ScNi12B6 [R-3m] by r2SCAN -> Sc-site Vzz -2.39 ×10²¹ V/m², asymmetry parameter η of the Sc EFG tensor 0.00, Sc NQCC (absolute value) 12.7 MHz, highest Sc NQR frequency 2.72 MHz, B-site Vzz 0.62 ×10²¹ V/m², asymmetry parameter η of the B EFG tensor 0.51
Ni₃Co₂As₂ [Ibam] by r2SCAN -> Co-site Vzz 3.42 ×10²¹ V/m², asymmetry parameter η of the Co EFG tensor 0.86, Co NQCC (absolute value) 34.7 MHz, highest Co NQR frequency 6.86 MHz, As-site Vzz -7.06 ×10²¹ V/m², asymmetry parameter η of the As EFG tensor 0.40
InNpCl5 [C2/c] by r2SCAN+U -> In-site Vzz -1.83 ×10²¹ V/m², asymmetry parameter η of the In EFG tensor 0.43, In NQCC (absolute value) 34.1 MHz, highest In NQR frequency 5.59 MHz
Zn₂TlRb₃F₈ [P3̄m1] by r2SCAN -> Tl-site Vzz -10.0 ×10²¹ V/m², asymmetry parameter η of the Tl EFG tensor 0.00, Zn-site Vzz -4.11 ×10²¹ V/m², asymmetry parameter η of the Zn EFG tensor 0.00, Zn NQCC (absolute value) 12.1 MHz, highest Zn NQR frequency 3.64 MHz
C10H10FN2O2V [C2/c] by r2SCAN+rVV10 -> N-site Vzz -5.78 ×10²¹ V/m², asymmetry parameter η of the N EFG tensor 0.12, N NQCC (absolute value) 2.86 MHz, highest N NQR frequency 2.23 MHz, V-site Vzz 9.81 ×10²¹ V/m², asymmetry parameter η of the V EFG tensor 0.09
AgTl₂SbSe₄ [C2] by r2SCAN+rVV10 -> Ag-site Vzz -12.0 ×10²¹ V/m², asymmetry parameter η of the Ag EFG tensor 0.80, Sb-site Vzz 0.64 ×10²¹ V/m², asymmetry parameter η of the Sb EFG tensor 0.57, Sb NQCC (absolute value) 8.46 MHz, highest Sb NQR frequency 2.40 MHz
CrPbKCl₆ [P312] by r2SCAN+U+rVV10 -> K-site Vzz -0.27 ×10²¹ V/m², asymmetry parameter η of the K EFG tensor 0.00, K NQCC (absolute value) 0.390 MHz, highest K NQR frequency 0.195 MHz, Pb-site Vzz 10.9 ×10²¹ V/m², asymmetry parameter η of the Pb EFG tensor 0.01
Hf₄YS₈ [R3̄m] by r2SCAN -> Y-site Vzz -0.95 ×10²¹ V/m², asymmetry parameter η of the Y EFG tensor 0.00
Cs3CaIn3I8 [R-3m] by r2SCAN+rVV10 -> Cs-site Vzz -5.75 ×10²¹ V/m², asymmetry parameter η of the Cs EFG tensor 0.20, Cs NQCC (absolute value) 0.477 MHz, highest Cs NQR frequency 0.102 MHz, Ca-site Vzz 0.25 ×10²¹ V/m², asymmetry parameter η of the Ca EFG tensor 0.00
ZnLaSbO [P4/nmm] by r2SCAN -> La-site Vzz 12.0 ×10²¹ V/m², asymmetry parameter η of the La EFG tensor 0.00, La NQCC (absolute value) 59.5 MHz, highest La NQR frequency 12.8 MHz, Zn-site Vzz -1.19 ×10²¹ V/m², asymmetry parameter η of the Zn EFG tensor 0.00
MoTaCe₂N₆ [P2₁/c] by r2SCAN -> Ta-site Vzz -6.94 ×10²¹ V/m², asymmetry parameter η of the Ta EFG tensor 0.74, Ta NQCC (absolute value) 532 MHz, highest Ta NQR frequency 107 MHz, Mo-site Vzz -4.42 ×10²¹ V/m², asymmetry parameter η of the Mo EFG tensor 0.27
Mo₄InK₅O₁₆ [C2/c] by r2SCAN -> In-site Vzz -3.98 ×10²¹ V/m², asymmetry parameter η of the In EFG tensor 0.01, In NQCC (absolute value) 74.3 MHz, highest In NQR frequency 12.4 MHz
YAu5 [P-62m] by r2SCAN -> Y-site Vzz -1.02 ×10²¹ V/m², asymmetry parameter η of the Y EFG tensor 0.00
Ni₂ZrB₂ [Cmc2₁] by r2SCAN -> Zr-site Vzz 1.97 ×10²¹ V/m², asymmetry parameter η of the Zr EFG tensor 0.81, Zr NQCC (absolute value) 8.40 MHz, highest Zr NQR frequency 2.29 MHz
U₃Sr₂S₈ [C2/m] by r2SCAN+rVV10 -> Sr-site Vzz -2.48 ×10²¹ V/m², asymmetry parameter η of the Sr EFG tensor 0.48, Sr NQCC (absolute value) 18.3 MHz, highest Sr NQR frequency 2.99 MHz
Sr2Cu(PO4)2 [C2/m] by r2SCAN+U -> Sr-site Vzz -5.02 ×10²¹ V/m², asymmetry parameter η of the Sr EFG tensor 0.43, Sr NQCC (absolute value) 37.0 MHz, highest Sr NQR frequency 6.08 MHz, Cu-site Vzz -8.74 ×10²¹ V/m², asymmetry parameter η of the Cu EFG tensor 0.13